DFT results

* Ru4Si3 (001) [Pnma] contact to SrO (100) [Fm-3m]: r²SCAN+rVV10 with HSE06 band edges (remark: this method failed a lab check: a barrier's change between two metals on one substrate) n-type SBH 2.01 eV, p-type SBH 2.76 eV
* BeSe (100) [F-43m]/4H SiC (11-20) heterojunction: r²SCAN+rVV10 with HSE06 band edges VBM of BeSe relative to SiC -0.311 eV, CBM of BeSe relative to SiC -0.117 eV
* ZnMg2SeS2 (Cmc2_1): DFT-r2SCAN D_calc 3.13 g/cm3, formation energy ΔEcp relative to the most competing phases 36 meV atom⁻¹, cohesive energy Ec 3.59 eV/atom
* W (110) [Im-3m]/BN (110) [F-43m] interface: r²SCAN+rVV10 smallest cross-interface atomic separation 2.10 Å, interface dipole Δ -0.304 eV
* SnO2 (100) [P4_2/mnm]/SbI3 (10-11) [R-3] heterojunction, lattice match 2: r²SCAN+rVV10 with HSE06 band edges VBM of SnO2 relative to SbI3 -2.55 eV, CBM of SnO2 relative to SbI3 -1.88 eV
* TiAl (110) [P4/mmm]/MgO (100) [Fm-3m] interface: r²SCAN+rVV10 smallest cross-interface atomic separation 2.14 Å, interface dipole Δ 1.82 eV
* Tb on CdSe(0001): DFT-r2SCAN γ_int -3.08 J/m²
* Pb2Ta7C6 (P-3m1): DFT-r2SCAN ΔEf -0.54 eV/atom
* Cmcm NaAlF4(010) on R-3m LaSb5O12(10-14): r²SCAN+rVV10 work of separation (WoS) 0.256 J/m², smallest cross-interface atomic separation 2.21 Å, interface dipole Δ -0.793 eV
* MoS2 on PtTeS: HSE06 with r²SCAN's spin-orbit shift computed energy gap of PtTeS 1.23 eV, computed energy gap of MoS2 2.07 eV
* Ag (100) [Fm-3m] contact to NdB3O6 (10-1) [C2/c]: r²SCAN+rVV10 with HSE06 band edges (remark: this method failed a lab check: a barrier's change between two metals on one substrate; 4f levels left out) n-type SBH 3.42 eV, p-type SBH 4.02 eV
* GaAs (110) [F-43m]/FeP2 (010) [Pnnm] heterojunction, lattice match 2: r²SCAN+rVV10 with HSE06 band edges VBM of GaAs relative to FeP2 0.653 eV, CBM of GaAs relative to FeP2 0.344 eV
* AgAlTe2 (101) [I-42d]/CdTe (110) [F-43m] heterojunction: r²SCAN+rVV10 with HSE06 band edges VBM of AgAlTe2 relative to CdTe -0.0304 eV, CBM of AgAlTe2 relative to CdTe 0.640 eV
* Ti3P (Pnma), (121)-oriented surface: DFT-PBEsol surface energy σ 2.35 J/m²
* AlGaAs2 (100) [P-4m2] [zincblende (110)]/BeTe (110) [F-43m] heterojunction: r²SCAN+rVV10 with HSE06 band edges VBM of AlGaAs2 relative to BeTe 0.106 eV, CBM of AlGaAs2 relative to BeTe -0.527 eV
* a-HfO2 covered by HfSb: DFT-r2SCAN (remark: a learned potential made the glass) separated-electrode WF 4.00 eV, unrelaxed work of separation 1.35 J/m²
* Ge/Al0.125Ga0.875As on GaAs(110): HSE06+SOC (remark: this method failed a lab check: barrier for electrons) CBM of Al0.125Ga0.875As relative to Ge 0.0553 eV
* GaIr5Ti2 (P4/mmm), (111)-oriented surface: DFT-r2SCAN surface energy σ 2.69 J/m²
* Ta2ZrC2 (Immm): DFT-r2SCAN ΔEf -0.77 eV/atom
* Ta (110) on a HfO2 (100) (polar orthorhombic hafnia type) substrate: r²SCAN+rVV10 with HSE06 band edges n-type SBH 1.75 eV
* W2Ta3SiB2 (I4cm): DFT-r2SCAN magnetic moment per atom 0.00 Bohr magnetons per atom
* Zr2HfO3 (P-62m): DFT-r2SCAN D_calc 8.91 g/cm3, cohesive energy Ec 7.24 eV/atom, total density of states (TDOS) at EF 0.009 per eV per atom
* P42/nmc ZrO2(100) on I4/mmm Ba2ZrS4(001), fit 2: r²SCAN+rVV10 with HSE06 band edges VBM of ZrO2 relative to Ba2ZrS4 -1.88 eV, CBM of ZrO2 relative to Ba2ZrS4 2.45 eV
* ZnGa2GeP4 (I-42m): DFT-r2SCAN computed lowest direct bandgap 1.76 eV